{"formula": "Pd5TlAs", "sg": "P4/mmm", "case": "r2SCAN structure", "xc": "PBEsol + Boltzmann transport with a constant relaxation time", "remark": "the same calculation in r2SCAN missed its lab check on Hall coefficients for a constant mean free path; a component's sign depends on the scattering that is assumed", "ordinary weak-field Hall coefficient at 295 K (negative if electron-like) (field along a) [×10⁻¹⁰ m³/C]": 2.22, "ordinary weak-field Hall coefficient at 295 K (negative if electron-like) (field along c) [×10⁻¹⁰ m³/C]": 3.33, "ordinary weak-field Hall coefficient at 295 K (negative if electron-like) (averaged over directions) [×10⁻¹⁰ m³/C]": 2.59}
{"formula": "Ca2Hg", "sg": "Pnma, orthorhombic", "case": "r²SCAN geometry, b < a < c setting", "xc": "PBEsol + Boltzmann transport with a constant relaxation time", "remark": "the same calculation in r2SCAN missed its lab check on Hall coefficients for a constant mean free path; so anisotropic that a polycrystal's value can lie far from the mean", "ordinary weak-field Hall coefficient at 295 K (negative if electron-like) (field along a) [×10⁻¹⁰ m³/C]": -7.46, "ordinary weak-field Hall coefficient at 295 K (negative if electron-like) (field along b) [×10⁻¹⁰ m³/C]": -11.0, "ordinary weak-field Hall coefficient at 295 K (negative if electron-like) (field along c) [×10⁻¹⁰ m³/C]": -6.59, "ordinary weak-field Hall coefficient at 295 K (negative if electron-like) (averaged over directions) [×10⁻¹⁰ m³/C]": -8.35}
{"formula": "Ru2B3", "sg": "P6_3/mmc, hexagonal", "case": "relaxed using the r2SCAN functional", "xc": "r2SCAN + Boltzmann transport with a constant mean free path", "remark": "this method missed its lab check; a component's sign depends on the scattering that is assumed", "ordinary weak-field Hall coefficient at 295 K (negative if electron-like) (field along a) [×10⁻¹⁰ m³/C]": 3.85, "ordinary weak-field Hall coefficient at 295 K (negative if electron-like) (field along c) [×10⁻¹⁰ m³/C]": -1.14, "ordinary weak-field Hall coefficient at 295 K (negative if electron-like) (averaged over directions) [×10⁻¹⁰ m³/C]": 2.19}
{"formula": "KAu5", "sg": "P6/mmm, hexagonal", "case": "relaxed using the r2SCAN functional", "xc": "HSE06 + Boltzmann transport with a constant relaxation time", "remark": "the same calculation in r2SCAN missed its lab check on Hall coefficients for a constant mean free path", "ordinary weak-field Hall coefficient at 295 K (negative if electron-like) (field along a) [×10⁻¹⁰ m³/C]": -0.704, "ordinary weak-field Hall coefficient at 295 K (negative if electron-like) (field along c) [×10⁻¹⁰ m³/C]": -3.48, "ordinary weak-field Hall coefficient at 295 K (negative if electron-like) (averaged over directions) [×10⁻¹⁰ m³/C]": -1.63}
{"formula": "ZrNi2", "sg": "Fd-3m", "case": "r2SCAN structure", "xc": "r2SCAN + Boltzmann transport with a constant relaxation time", "remark": "this method missed its lab check on Hall coefficients for a constant mean free path; the lattice has imaginary phonons at 295 K in one or more functionals; the mean Hall coefficient's sign depends on the scattering that is assumed", "ordinary weak-field Hall coefficient at 295 K (negative if electron-like) [×10⁻¹⁰ m³/C]": 2.29}
{"formula": "AuTe2I", "sg": "Pmma", "case": "r2SCAN structure, axes b < c < a", "xc": "r2SCAN + Boltzmann transport with a constant mean free path", "remark": "this method missed its lab check; without dispersion, so weakly bound layers or chains may lie too far apart; its Fermi surface is small, so slight doping could change this greatly; so anisotropic that a polycrystal's value can lie far from the mean", "ordinary weak-field Hall coefficient at 295 K (negative if electron-like) (field along a) [×10⁻¹⁰ m³/C]": 94.3, "ordinary weak-field Hall coefficient at 295 K (negative if electron-like) (field along b) [×10⁻¹⁰ m³/C]": -442, "ordinary weak-field Hall coefficient at 295 K (negative if electron-like) (field along c) [×10⁻¹⁰ m³/C]": -103, "ordinary weak-field Hall coefficient at 295 K (negative if electron-like) (averaged over directions) [×10⁻¹⁰ m³/C]": -150}
{"formula": "RbAg5Se3", "sg": "P4/nbm, tetragonal", "case": "relaxed using the r2SCAN functional", "xc": "PBEsol + Boltzmann transport with a constant relaxation time", "remark": "the same calculation in r2SCAN missed its lab check on Hall coefficients for a constant mean free path; its Fermi surface is small, so slight doping could change this greatly; a component's sign depends on the scattering that is assumed; so anisotropic that a polycrystal's value can lie far from the mean", "ordinary weak-field Hall coefficient at 295 K (negative if electron-like) (field along a) [×10⁻¹⁰ m³/C]": -163, "ordinary weak-field Hall coefficient at 295 K (negative if electron-like) (field along c) [×10⁻¹⁰ m³/C]": -114, "ordinary weak-field Hall coefficient at 295 K (negative if electron-like) (averaged over directions) [×10⁻¹⁰ m³/C]": -147}
{"formula": "SrHg3", "sg": "P6_3/mmc, hexagonal", "case": "relaxed using the r2SCAN functional", "xc": "PBEsol + Boltzmann transport with a constant mean free path", "remark": "the same calculation in r2SCAN missed its lab check; a component's sign depends on the scattering that is assumed", "ordinary weak-field Hall coefficient at 295 K (negative if electron-like) (field along a) [×10⁻¹⁰ m³/C]": -3.49, "ordinary weak-field Hall coefficient at 295 K (negative if electron-like) (field along c) [×10⁻¹⁰ m³/C]": 1.93, "ordinary weak-field Hall coefficient at 295 K (negative if electron-like) (averaged over directions) [×10⁻¹⁰ m³/C]": -1.69}
{"formula": "Zr2Ni7", "sg": "C2/m", "case": "r2SCAN structure, axes a < c < b", "xc": "LAK + Boltzmann transport with a constant mean free path", "remark": "the same calculation in r2SCAN missed its lab check", "ordinary weak-field Hall coefficient at 295 K (negative if electron-like) (averaged over directions) [×10⁻¹⁰ m³/C]": 1.16}
{"formula": "SrPt2", "sg": "Fd-3m", "case": "r2SCAN structure", "xc": "LAK + Boltzmann transport with a constant relaxation time", "remark": "the same calculation in r2SCAN missed its lab check on Hall coefficients for a constant mean free path; the mean Hall coefficient's sign depends on the scattering that is assumed", "ordinary weak-field Hall coefficient at 295 K (negative if electron-like) [×10⁻¹⁰ m³/C]": 1.67}
{"formula": "BaSi2", "sg": "P6/mmm, hexagonal", "case": "relaxed using the r2SCAN functional", "xc": "r2SCAN + SOC + Boltzmann transport with a constant relaxation time", "remark": "the same calculation in r2SCAN missed its lab check on Hall coefficients for a constant mean free path; the lattice has imaginary phonons at 295 K in one or more functionals; so anisotropic that a polycrystal's value can lie far from the mean", "ordinary weak-field Hall coefficient at 295 K (negative if electron-like) (field along a) [×10⁻¹⁰ m³/C]": -1.00, "ordinary weak-field Hall coefficient at 295 K (negative if electron-like) (field along c) [×10⁻¹⁰ m³/C]": -0.879, "ordinary weak-field Hall coefficient at 295 K (negative if electron-like) (averaged over directions) [×10⁻¹⁰ m³/C]": -0.960}
{"formula": "ScAlGe", "sg": "Cmcm, orthorhombic", "case": "r2SCAN-optimized geometry with lattice parameters a < c < b", "xc": "HSE06 + Boltzmann transport with a constant relaxation time", "remark": "the same calculation in r2SCAN missed its lab check on Hall coefficients for a constant mean free path; a component's sign depends on the scattering that is assumed", "ordinary weak-field Hall coefficient at 295 K (negative if electron-like) (field along a) [×10⁻¹⁰ m³/C]": -0.265, "ordinary weak-field Hall coefficient at 295 K (negative if electron-like) (field along b) [×10⁻¹⁰ m³/C]": -3.08, "ordinary weak-field Hall coefficient at 295 K (negative if electron-like) (field along c) [×10⁻¹⁰ m³/C]": 6.14, "ordinary weak-field Hall coefficient at 295 K (negative if electron-like) (averaged over directions) [×10⁻¹⁰ m³/C]": 0.931}
{"formula": "ThCr2Si2-type SrPd2Sb2", "sg": "I4/mmm", "case": "r2SCAN structure", "xc": "LAK + Boltzmann transport with a constant mean free path", "remark": "the same calculation in r2SCAN missed its lab check", "ordinary weak-field Hall coefficient at 295 K (negative if electron-like) (field along a) [×10⁻¹⁰ m³/C]": 1.01, "ordinary weak-field Hall coefficient at 295 K (negative if electron-like) (field along c) [×10⁻¹⁰ m³/C]": -0.751, "ordinary weak-field Hall coefficient at 295 K (negative if electron-like) (averaged over directions) [×10⁻¹⁰ m³/C]": 0.420}
{"formula": "Cu9S5", "sg": "R-3m", "case": "r2SCAN structure", "xc": "PBEsol + Boltzmann transport with a constant relaxation time", "remark": "the same calculation in r2SCAN missed its lab check on Hall coefficients for a constant mean free path; so anisotropic that a polycrystal's value can lie far from the mean", "ordinary weak-field Hall coefficient at 295 K (negative if electron-like) (field along a) [×10⁻¹⁰ m³/C]": 5.44, "ordinary weak-field Hall coefficient at 295 K (negative if electron-like) (field along c) [×10⁻¹⁰ m³/C]": 10.7, "ordinary weak-field Hall coefficient at 295 K (negative if electron-like) (averaged over directions) [×10⁻¹⁰ m³/C]": 7.21}
{"formula": "monoclinic Ni4B3", "case": "r²SCAN geometry, b < a < c setting", "xc": "HSE06 + Boltzmann transport with a constant relaxation time", "remark": "the same calculation in r2SCAN missed its lab check on Hall coefficients for a constant mean free path; a component's sign depends on the scattering that is assumed", "ordinary weak-field Hall coefficient at 295 K (negative if electron-like) (averaged over directions) [×10⁻¹⁰ m³/C]": 0.472}
{"formula": "Y2BiO2", "sg": "I4/mmm, tetragonal", "case": "relaxed using the r2SCAN functional", "xc": "PBEsol + Boltzmann transport with a constant relaxation time", "remark": "the same calculation in r2SCAN missed its lab check on Hall coefficients for a constant mean free path; may not be converged; so anisotropic that a polycrystal's value can lie far from the mean; numerically unsure, as it hardly conducts in one direction", "ordinary weak-field Hall coefficient at 295 K (negative if electron-like) (field along a) [×10⁻¹⁰ m³/C]": -1.65, "ordinary weak-field Hall coefficient at 295 K (negative if electron-like) (field along c) [×10⁻¹⁰ m³/C]": 0.665, "ordinary weak-field Hall coefficient at 295 K (negative if electron-like) (averaged over directions) [×10⁻¹⁰ m³/C]": -0.875}